Simulation summary

bare β-Si3N4(0001), C atom (in CH3; bonded to 3 H, and to Si of the surface) of reacted SiHMe3 (split into C2H7Si (on N and Si) and CH3 (on Si)), coverage 0.67 per nm²
functional: r²SCAN on r²SCAN+rVV10 geometries
remark: the surface is metastable, as it has a lower form; other products may be lower
Bader charge on C in the ground state: -0.80 e
final-state Bader charge of C, including the core-hole charge: -1.46 e
core-hole-induced increase in the adsorbate's Bader electron count (overestimates CT): 0.25

c-Si, substitutional sulfur atom, charge state q = 0
functional: r²SCAN + T-matrix
remark: not checked against measurements; rough, as its electronic state depends on the k-points; sensitive to a small gap between the defect's levels
lowest phonon scattering resonance frequency (sharp or broad) from phase-shift analysis: 2.7 THz

zinc- and hafnium-codoped wurtzite AlN, with 16.7% and 16.7% of cation sites occupied, respectively, biaxially strained (+2%) (0001) film, single Al<sub>32</sub>Zn<sub>8</sub>Hf<sub>8</sub>N<sub>48</sub> SQS, coherent polarization reversal through the layered hexagonal phase
functional: r²SCAN
remark: the same calculation in r2SCAN+rVV10 missed its lab check; real films switch at far lower fields
E<sub>c</sub> (intrinsic, max. path slope, forward): 20.4 MV/cm
backward intrinsic coercive field (maximum-slope estimate from the switching path): 20.0 MV/cm

hexagonal La<sub>2</sub>O<sub>3</sub>, pair made of the oxygen self-interstitial and an aluminum-for-lanthanum substitution, charge +1, spin 1/2, about C1 symmetry, nucleus: O with 4 La at 2.36 to 2.41 Å and 1 O at 2.71 Å, 2.71 Å from the atom with the most spin
functional: HSE
¹⁷O Fermi contact term: -6.56 MHz
axial component of the ¹⁷O hyperfine tensor, (A∥ − A<sub>iso</sub>)/2: -6.02 MHz
¹⁷O quadrupole coupling constant: -0.35 MHz
η<sub>Q</sub>: 0.73
site spin magnetisation (Voronoi-cell integration): 0.033 electrons
spin-up minus spin-down s occupation in the atom's PAW sphere: 0.001 electrons

the reaction CH2CH* → C2H2* + H* on Al-terminated D023-ZrAl3(110)
functional: rev-vdW-DF2
remark: this method missed its lab check
activation barrier relative to the adsorbed reactant: 0.82 eV

a single Zn adatom on Os(0001)
functional: RPBE
remark: the same calculation in r2SCAN+rVV10 missed its lab check on metal adatoms
adsorption energy relative to the free atom (negative = bound): -1.247 eV

Al substituting for Hf at the (110) twin boundary in monoclinic HfO2, charge -1, one solute atom per 1.15 nm²
functional: HSE
remark: not checked against measurements; no finite-size charge correction
min E<sub>seg</sub> vs. substitutional solute in bulk HfO<sub>2</sub> (E<sub>seg</sub> < 0: segregation favored): -0.44 eV

amorphous 4:1:1 indium-gallium-zinc oxide, O atom (bonded to 3 In and 1 Ga at 1.92 to 2.34 Å), undefected host, quenched structure no. 6
functional: r²SCAN
remark: such values missed their lab check; a learned potential made the glass; the sign means little, as η is near 1
nuclear quadrupole coupling constant C_Q of ¹⁷O: 1.81 MHz
asymmetry parameter η of the electric field gradient tensor: 0.99

bare monoclinic ZrO2(-111), surface O atom (bonded to 2 Zr, and to Ti of the adsorbate; 0.1 Å above the adsorbate-free surface's top heavy atom) beside intact adsorbed Ti(NMe2)4, coverage 0.75 per nm²
functional: r²SCAN on r²SCAN+rVV10 geometries
Bader charge on O in the ground state: -1.28 e
final-state Bader charge of O, including the core-hole charge: -0.81 e

a single Mg adatom on Mo(211)
functional: transition-state theory on PBEsol with r²SCAN+rVV10's prefactor
remark: the same calculation in r2SCAN+rVV10 missed its lab check on barriers
single-path hopping rate in the second most favorable direction at 25 °C: 2.8e-07 s⁻¹
single-path hopping rate in the second most favorable direction at 100 °C: 0.0023 s⁻¹
single-path hopping rate in the second most favorable direction at 250 °C: 67 s⁻¹
single-path hopping rate in the second most favorable direction at 400 °C: 20000 s⁻¹

periodic (111) heterostructure of alternating BaTiO<sub>3</sub> and BaSnO<sub>3</sub> perovskite layers, period of 2 + 2 cation planes, relaxed to zero stress
functional: r²SCAN+rVV10
remark: not checked against measurements
E<sub>form</sub> from 0.5 perovskite-type BaTiO<sub>3</sub> and 0.5 perovskite-type BaSnO<sub>3</sub>: 9.3 meV per formula unit

4H-SiC (P63mc), Fe on Si's site, on the hexagonal site of Si, net spin 5 μB at charge -1 and 4 μB at charge -2
functional: HISS
remark: such values missed their lab check
0 K emission peak width (FWHM) for capture of a VBM hole by the -2 charge state: 0.41 eV

monoclinic As<sub>2</sub>Se<sub>3</sub> (P2<sub>1</sub>/c, No. 14), interstitial cobalt
functional: HSE
Co–Se nearest-neighbour bond length for charge +2: 2.57 Å
Co–Se nearest-neighbour bond length for charge +1: 2.52 Å
Co–Se nearest-neighbour bond length for charge 0: 2.32 Å
Co–Se nearest-neighbour bond length for charge -2: 2.36 Å

HfZrO4 (P-1), interstitial Cr, an ordered alloy, in the growth that favours it most, with chemical potentials relative to the elements of 0 eV for Cr
functional: r²SCAN with HSE06 band edges
remark: a lower state may be missing; an unsure finite-size correction; not checked against measurements
charge-state +5 formation energy (E<sub>F</sub> at the VB maximum): -8.03 eV
charge-state +4 formation energy (E<sub>F</sub> at the VB maximum): -7.68 eV
charge-state +3 formation energy (E<sub>F</sub> at the VB maximum): -6.73 eV

α-Ga<sub>2</sub>O<sub>3</sub>:Si (R-3c) with 1.56% of Ga replaced by Si (6.5 × 10^20 cm^-3), periodic neutral impurities, r2SCAN lattice of the undoped host, spin-orbit coupling neglected
functional: TASK on r²SCAN geometries
remark: not checked against measurements
Fermi level relative to the conduction band minimum: 0.821 eV

reaction AlCpI2* → AlI2* + (Cp)* on Al/Cu-terminated η2-CuAl(001) (axes b < c < a)
functional: r²SCAN+rVV10//rev-vdW-DF2
remark: this method puts whole depositions too far uphill; an adsorbate's ring lies on the surface, and has nearly left its metal
reaction energy with each species adsorbed separately: 0.19 eV